First-principles data

With r2SCAN+rVV10, we obtain for O2 on N's site in free-standing monolayer h-BN (remark: not checked against measurements) a formation energy when neutral (from O2 gas and N2 gas) of -1.45 eV.
With ωB97M-V/C-PCM//B3LYP-D4 with no outer waters, we obtain for the aqueous equilibrium [VOF4]²⁻ + F⁻ ⇌ [VOF5]³⁻ (remark: the same calculation in ωB97M-V/SMD missed its lab check) a log10 of the binding constant at 25 °C of -3.9.
With DD-PBE0 on r2SCAN geometries, we obtain for interstitially incorporated Zn in amorphous Al3O3N (lowest-energy site per supercell, averaged over supercells) (remark: not checked against measurements; a learned potential made the glass) a transition level above valence band (+2/0) of 3.84 eV.
With ωB97M-V/SMD//B3LYP-D4, we obtain for Si-H oxidation of SiH2F-H by CH3COOOH(aq) (with 3 extra water molecules treated explicitly, 1 mol L⁻¹ etchant, oxidation via a multistep mechanism) (remark: this method missed its lab check) a Gibbs energy barrier at 25 °C (largest rise from the reactants or any minimum reached first) of 88.8 kJ/mol, a log10 of the Eyring rate per bond in s⁻¹ (25 °C, 1 mol/L of etchant) of -2.8 and a log10 of the second-order Eyring rate constant per bond in L mol⁻¹ s⁻¹ (25 °C, dilute limit) of -2.8.
With r2SCAN+rVV10, we obtain for one W atom on a free-standing 1H-MoTe2 sheet with an isolated Mo vacancy (remark: not checked against measurements; a trap on the path costs more to leave; leaving the opening costs more) a barrier to pass through the sheet from where it lands of 0.12 eV.
Calculations on an O atom (neighbours Zn at 1.98 Å (which has 4 O), Zn at 1.98 Å (4 O), Zn at 2.04 Å (4 O), In at 2.09 Å (5 O); 3.14 Å from the defect) at an O vacancy holding one H (charge +1; as H on metal; the missing O was bonded to 1 In, 1 Ga and 1 Zn; nearest metals Zn at 1.8 Å, Ga at 2.0 Å, In at 2.7 Å, Zn at 3.3 Å and Zn at 3.4 Å) in amorphous In-Ga-Zn oxide (In:Ga:Zn = 5:1:6) with LAK on r2SCAN geometries (remark: such values missed their lab check; a learned potential made the glass) yield a quadrupole coupling C_Q of ¹⁷O of 2.12 MHz and a field-gradient asymmetry η of 0.68.
Calculations on the reaction SiF3N(CH3)2* → SiF2N(CH3)2* + F* on Ni/Si-terminated NiSi(111) with optB88-vdW//rev-vdW-DF2 (remark: not checked against measurements) yield a reaction energy (each species adsorbed separately) of -1.26 eV.
With RPBE//r2SCAN+rVV10, we obtain for the reaction Sn(acac)3* + F* + Hacac(g) → Sn(acac)4* + HF(g) at a top Sn atom (originally bonded to 5 O and 1 F) on fluorinated (110) surface of rutile SnO2 bearing 9.3 F atoms per nm² (1.29 nm² surface cell) (remark: not checked against measurements; a state may be metastable; crowded by its periodic images; sensitive to the slab's thickness) a reaction energy of the ligand's uptake of 0.06 eV.
Calculations on the etch step (*O)3SnF + H2O(g) → (*O)2SnF(OH)···*OH (H2O adding across the Sn-O back bond; Sn in place of the reacting Si atom) on α-cristobalite SiO2(101) at a single-silanol coverage of 4.9 groups/nm² (1.63 nm² surface cell) with HSE06-D3(BJ)//r2SCAN+rVV10 yield a calculated gap of the thin slab with its surface states (before the step) of 6.20 eV, a highest occupied level of the slab (before the step, relative to vacuum) of -9.18 eV, a lowest unoccupied level of the slab (before the step, relative to vacuum) of -2.97 eV, a calculated gap of the thin slab with its surface states (at the transition state) of 6.05 eV and a calculated gap of the thin slab with its surface states (with the products adsorbed) of 6.30 eV.
With rev-vdW-DF2//r2SCAN+rVV10, we obtain for HfCl4 adsorbed on a full inhibitor layer of trimethoxy(propyl)silane (bound by Si(nPr)(OMe)3 → SiC5H13O2* + CH3O*; 1.7 per nm²) on bare TiN(100) (1.78 nm² cell) (remark: not checked against measurements; its electronic state is in doubt) a molecular adsorption energy (negative if bound) of -0.47 eV.
Calculations on the reaction Mo(cht)(CO)3 → C10H7MoO3* + H* (by C-H scission; Mo(cht)(CO)3 = tricarbonyl(cycloheptatriene)molybdenum) at a full inhibitor layer of 3-hexyne (bound by hexyne → C6H9* + ½ H2; 3.4 per nm²), less one molecule per cell, on bare W(110) (1.48 nm² cell) with r2SCAN+rVV10 (remark: other bonds change too) yield a reacting C-H distance at the transition state of 1.41 Å, a reacting H-W distance at the transition state of 1.89 Å and a reacting C-W distance at the transition state of 3.08 Å.
Calculations on Al-substituting Ru at the [001] symmetric tilt Σ5 (310) grain boundary in CsCl-type RuAl (one antisite per 0.84 nm² of boundary area) with r2SCAN meta-GGA (remark: not checked against measurements) yield a Rice-Wang change in the work of separation per antisite atom (negative if embrittling) (antisite atom left where the cleavage finds it) of 1.01 eV, a change in the work of separation per area (antisite atom left where the cleavage finds it) of 0.19 J/m² and a free-surface segregation energy from a substitutional site in bulk RuAl (negative if bound) (antisite atom left where the cleavage finds it) of 0.57 eV.
With HSE06 on r2SCAN geometries, we obtain for an O atom (bonded to 2 Ga and 1 Zn; 3.99 Å from the defect) at an O vacancy (charge +2; the missing O was bonded to 2 In and 1 Zn; nearest metals Zn at 2.4 Å, Zn at 2.8 Å, In at 2.9 Å, Ga at 3.9 Å and Zn at 4.0 Å) in reduced-density amorphous InGaZnO4 (ρ = 4.75 g cm⁻³) (remark: such values missed their lab check; a learned potential made the glass; includes a lasting rearrangement of the glass; the sign means little, as η is near 1) a quadrupole coupling C_Q of ¹⁷O of 3.88 MHz.
Calculations on wurtzite AlN containing 16.7 at.% gadolinium relative to total cations (stress-free, Al40Gd8N48 SQS supercell, one configuration) with HSE06 hybrid DFT yield a longitudinal sound speed along c at open circuit of 8.46 km/s.
With r2SCAN meta-GGA, we obtain for the γ-line for a rigid shift of 1/3[1-100] on the (0001) plane of AlN (P63mc) (glide set, 2% biaxial tensile strain in the slip plane) a slip vector length of 1.830 Å.
Calculations on a Si atom (in ClHSi; bonded to H and Cl, and to O and 2 Ru of the surface) of reacted SiH3Cl (split into ClHSi (on O and Ru) and 2 × H (on Ru)) on Ru(0001), with a quarter layer of O in hcp hollows (2×2) (coverage 0.99 per nm²) with r2SCAN ΔSCF on r2SCAN+rVV10 geometries (remark: not checked against measurements; other products may be lower) yield a core-level Si 2p3/2 binding-energy shift (relative to Si bonded to 3 H and Cl in gaseous SiH3Cl, after adding the adsorbate-free surface's work function) of -2.53 eV, an initial-state part of the Si 2p3/2 shift (relative to Si bonded to 3 H and Cl in gaseous SiH3Cl, after adding the adsorbate-free surface's work function) of 0.57 eV and a final-state (screening) part of the Si 2p3/2 shift (relative to Si bonded to 3 H and Cl in gaseous SiH3Cl, after adding the adsorbate-free surface's work function) of -3.10 eV.
Calculations on substitutional La on the Hf site with a paired O vacancy at the 180° domain boundary on the (100) plane in polar Pca2₁ HfO2 (with the tetragonal pattern reversed and the polar layers in register, charge +1, defect at (0, 0, 0) and (0.25, -0.25, -0.25) of the non-polar parent's cell, 3-fold O site, one defect per 51 Å² of wall) with r2SCAN on r2SCAN+rVV10 geometries (remark: not checked against measurements; the wall slides freely from some places; the wall is held partway through a step, so it depends on the defects' spacing; uncorrected for its images' field, which can attract the wall) yield a binding energy to the wall (positive if they attract) of 0.956 eV.
Calculations on F on C's site next to a vacancy of Si in 4H-SiC (P63mc) (4H polytype, charge +1, spin 1, on the hexagonal site of Si and the quasi-cubic site of C, about Cs symmetry) with r2SCAN on HSE06 geometries yield a net spin on all the C atoms of 1.91 electrons, a net spin on all the F atoms of 0.00 electrons and a net spin on all the Si atoms of 0.09 electrons.
With r2SCAN-D4//ωB97X-D3(BJ), we obtain for the gas-phase dissociative ionization e⁻ + IrCp(CO)(NH3) → IrCp(NH3) + CO⁺ + 2 e⁻ (remark: not checked against measurements) a thermochemical threshold energy at 0 K of 16.97 eV.
Calculations on a Cl atom (in ClMo; bonded to Mo) of reacted MoCl5 (split into ClMo (on Mo) and 4 × Cl (on Mo)) on adsorbate-free Mo(110) (adsorbed at an areal density of 0.89/nm²) with r2SCAN on r2SCAN+rVV10 geometries (remark: other products may be lower; a charge-transfer final state, so the main line may lie higher) yield a Bader charge of Cl (with the core hole, counting its charge) of 0.01 e and an adsorbate's gain of Bader electrons with the core hole (which overstates the charge transfer) of 0.89.
Calculations on an In atom (bonded to 4 O; 3.39 Å from the defect) at an O vacancy (charge +2; the missing O was bonded to 2 In, 1 Ga and 1 Zn; nearest metals In at 2.0 Å, Zn at 2.3 Å, Ga at 2.3 Å, In at 2.7 Å and In at 3.4 Å) in amorphous In-Ga-Zn oxide (In:Ga:Zn = 4:2:3) with r2SCAN meta-GGA (remark: not checked against measurements; a learned potential made the glass; the structure isn't a minimum in HSE06; without the cell's charged background, about 0.2 eV higher per unit of positive charge; with the core hole its sign may differ) yield an initial-state In 1s binding-energy shift (relative to its element's mean in the defect-free film) of 0.47 eV and an initial-state In 1s binding-energy shift (relative to the same atom without the defect) of 0.15 eV.
Calculations on (Sc, Nb) co-doped monoclinic ZrO2 (P21/c) with 12.5% Sc and 12.5% Nb on the cation sites (stress-free, Zr24Sc4Nb4O64 SQS supercell, one configuration) with HSE06 hybrid DFT (remark: not checked against measurements) yield a calculated band gap (counting any defect levels) of 4.5 eV.
With rev-vdW-DF2//r2SCAN+rVV10, we obtain for the reaction Mg(C5H5)2(g) + H* → MgC5H5* + C5H6(g) (exchange with a surface group; the molecule's C atom bonds to the surface group's H atom, and the rest of the molecule stays on the surface) at a surface Ga atom on H-covered Al0.25Ga0.75N(0001) (H on three top atoms in four, 1.04 nm² cell) (remark: not checked against measurements; one random arrangement of the alloy; other bonds change too) a reaction energy (from the separated reactants to the separated products) of 0.49 eV, a reaction energy (from the separated reactants to the adsorbed products, before desorption) of -0.19 eV and a desorption energy of the gaseous product of 0.68 eV.
Calculations on the Mo2N(001) slab (β phase, Mo/N termination) with MoO2(HCl)(NH)Cl adsorbed with rev-vdW-DF2 (remark: some starts fell apart, so it may be short-lived) yield a shortest bond from adsorbate Mo to surface Mo of 2.72 Å, a shortest bond from adsorbate Cl to surface Mo of 2.45 Å, a shortest bond from adsorbate N to surface Mo of 1.96 Å, a shortest bond from adsorbate O to surface Mo of 1.90 Å, a longest Mo-Cl bond length within the adsorbate of 2.81 Å and a Cl-H bond length within the adsorbate of 1.31 Å.
Calculations on *CH3NC(CH3)NC + *O → *CH2NC(CH3)NC + *OH on Ir(111) with RPBE//rev-vdW-DF2 yield an activation barrier from the separately adsorbed reactants of 1.37 eV.
With r2SCAN-D4//ωB97X-D3(BJ), we obtain for dissociative electron attachment to gas-phase Ta(CF3)F4 yielding F⁻ and Ta(CF3)F3 (remark: not checked against measurements) a thermochemical threshold energy at 0 K of 2.83 eV.
With r2SCAN on r2SCAN+rVV10 geometries, we obtain for one H2 molecule in GeS2 in non-crystalline form (bottleneck of one cell, d(center–nearest atom) = 2.47 Å in the unperturbed host, guest–host d_min = 2.48 Å for H···S) (remark: not checked against measurements; a learned potential made the glass) a barrier to permeation (highest point of the easiest path through the glass, relative to the free gas) of 0.28 eV and a barrier to diffusion (highest point of the easiest path through the glass, relative to the lowest site) of 0.29 eV.
With HSE06-D3(BJ)//r2SCAN+rVV10, we obtain for the reaction O-H* + O-Si(SiCl3)Cl2* → (O)2Si(SiCl3)Cl* + HCl (later ligand exchange; following O-H* + Si2Cl6 → O-Si(SiCl3)Cl2* + HCl; the grafted Si is bonded to one O and two OH of the surface; SiCl3 = trichlorosilyl) on hydroxylated α-Al2O3(0001) surface (15.3 bridging OH nm⁻²) (1.37 nm² surface cell) (remark: r2SCAN+rVV10 missed its lab check on barriers; a lower path may exist; other bonds change too; the products lie above the transition state; the saddle covers only part of the step) an activation barrier of 0.45 eV and an overall barrier (largest rise from any state to a later one, desorption included) of 0.99 eV.
With RPBE ΔSCF on r2SCAN+rVV10 geometries, we obtain for an O atom (bonded to C, and to Si and Ti of the surface) of intact adsorbed CF3COOH on bare C54-TiSi2(001) (coverage 0.64 per nm²) (remark: not checked against measurements; the thin slab distorts; the surface is metastable, as it has a lower form) a core-level O 1s binding-energy shift (relative to O bonded to C in gaseous CF3COOH, after adding the adsorbate-free surface's work function) of -3.39 eV.
Calculations on Li migration by the vacancy mechanism in CoSi2 (Fm-3m) (on Si's site, paired with a vacancy of Si) with r2SCAN meta-GGA (remark: this method missed its lab check; an upper bound; a lower path may be missing) yield an activation energy of diffusion at a fixed vacancy concentration of 1.53 eV.
With CCSD(T)//ωB97X-D3(BJ), we obtain for dissociative electron attachment to gas-phase MoH3 yielding H⁻ and MoH2 (remark: not checked against measurements) a thermochemical threshold energy at 0 K of 1.69 eV.
With PBEsol ΔSCF on r2SCAN+rVV10 geometries, we obtain for a surface N atom (bonded to 3 Si, and to Al of the adsorbate; level with the adsorbate-free surface's top heavy atom) beside intact adsorbed AlMe3 on bare β-Si3N4(0001) (coverage 0.67 per nm²) (remark: its lab check passed, but had no case like this; the surface is metastable, as it has a lower form; at best metastable, as a reacted form is lower) a core-level N 1s binding energy (from the vacuum level of the adsorbate-free surface, calibrated to one measured line) of 403.99 eV and a core-level N 1s binding-energy shift (relative to the substrate's own line) of 1.18 eV.